r²SCAN+U gives tetragonal Sr2MnSbO6 in I4/m a ⟨V_Bader⟩(Sr) of 15.7 Å³, a ⟨V_Bader⟩(Mn) of 7.8 Å³, a ⟨V_Bader⟩(Sb) of 8.6 Å³ and a ⟨V_Bader⟩(O) of 12.8 Å³.

r²SCAN predicts that TiIrCuGa in F-43m has a ⟨V_Bader⟩(Ti) of 9.3 Å³, a ⟨V_Bader⟩(Ir) of 21.6 Å³, a ⟨V_Bader⟩(Cu) of 12.6 Å³ and a ⟨V_Bader⟩(Ga) of 12.3 Å³.

r²SCAN+rVV10 predicts that triclinic C17H13BrClNO in P-1 has a ⟨V_Bader⟩(C) of 10.1 Å³, a ⟨V_Bader⟩(H) of 5.5 Å³, a ⟨V_Bader⟩(O) of 15.5 Å³, a ⟨V_Bader⟩(N) of 13.6 Å³, a ⟨V_Bader⟩(Br) of 36.1 Å³ and a ⟨V_Bader⟩(Cl) of 30.7 Å³.

r²SCAN gives cubic CdO2 in Pa-3 a ⟨V_Bader⟩(Cd) of 14.4 Å³ and a ⟨V_Bader⟩(O) of 11.6 Å³.

r²SCAN predicts that tetragonal Ti2TaRu in P4/mmm has a ⟨V_Bader⟩(Ti) of 10.3 Å³, a ⟨V_Bader⟩(Ta) of 22.4 Å³ and a ⟨V_Bader⟩(Ru) of 20.7 Å³.

r²SCAN+U+rVV10 gives RbLiMn2Br6 in C2/c a ⟨V_Bader⟩(Rb) of 27.3 Å³, a ⟨V_Bader⟩(Li) of 3.9 Å³, a ⟨V_Bader⟩(Mn) of 15.5 Å³ and a ⟨V_Bader⟩(Br) of 42.9 Å³.

r²SCAN predicts that TiCoPtAl in F-43m has a ⟨V_Bader⟩(Ti) of 9.2 Å³, a ⟨V_Bader⟩(Co) of 14.6 Å³, a ⟨V_Bader⟩(Pt) of 25.8 Å³ and a ⟨V_Bader⟩(Al) of 6.2 Å³.

r²SCAN+U predicts that tetragonal KTlCu2F6 in I422 has a ⟨V_Bader⟩(K) of 18.2 Å³, a ⟨V_Bader⟩(Tl) of 24.2 Å³, a ⟨V_Bader⟩(Cu) of 8.9 Å³ and a ⟨V_Bader⟩(F) of 13.0 Å³.

r²SCAN+rVV10 gives rhombohedral RbLiGa2Cl8 in R-3 a ⟨V_Bader⟩(Rb) of 28.5 Å³, a ⟨V_Bader⟩(Li) of 3.8 Å³, a ⟨V_Bader⟩(Ga) of 10.9 Å³ and a ⟨V_Bader⟩(Cl) of 30.7 Å³.

r²SCAN gives La2Pt4Al5 in Fmmm a ⟨V_Bader⟩(La) of 21.7 Å³, a ⟨V_Bader⟩(Pt) of 30.7 Å³ and a ⟨V_Bader⟩(Al) of 9.5 Å³.

r²SCAN gives Dion–Jacobson CsNdTa2O7 in P4/mmm a ⟨V_Bader⟩(Cs) of 34.3 Å³, a ⟨V_Bader⟩(Nd) of 15.8 Å³, a ⟨V_Bader⟩(Ta) of 9.4 Å³ and a ⟨V_Bader⟩(O) of 14.7 Å³.

r²SCAN+rVV10 predicts that tetragonal SrCaPbCl6 in P42nm has a ⟨V_Bader⟩(Sr) of 19.0 Å³, a ⟨V_Bader⟩(Ca) of 13.3 Å³, a ⟨V_Bader⟩(Pb) of 24.5 Å³ and a ⟨V_Bader⟩(Cl) of 36.7 Å³.

r²SCAN+rVV10 gives triclinic C14H8CuN6O2 in P-1 a ⟨V_Bader⟩(Cu) of 10.8 Å³, a ⟨V_Bader⟩(C) of 9.6 Å³, a ⟨V_Bader⟩(O) of 14.8 Å³, a ⟨V_Bader⟩(N) of 14.8 Å³ and a ⟨V_Bader⟩(H) of 5.9 Å³.

r²SCAN+rVV10 gives CrGeOS in Amm2 a ⟨V_Bader⟩(Cr) of 9.3 Å³, a ⟨V_Bader⟩(Ge) of 21.8 Å³, a ⟨V_Bader⟩(O) of 12.5 Å³ and a ⟨V_Bader⟩(S) of 20.8 Å³.

r²SCAN gives cubic SrTcO3 a ⟨V_Bader⟩(Sr) of 15.9 Å³, a ⟨V_Bader⟩(Tc) of 10.0 Å³ and a ⟨V_Bader⟩(O) of 12.1 Å³.

r²SCAN predicts that Ca3Cu4Ga2 in C2/m has a ⟨V_Bader⟩(Ca) of 15.1 Å³, a ⟨V_Bader⟩(Cu) of 20.8 Å³ and a ⟨V_Bader⟩(Ga) of 24.8 Å³.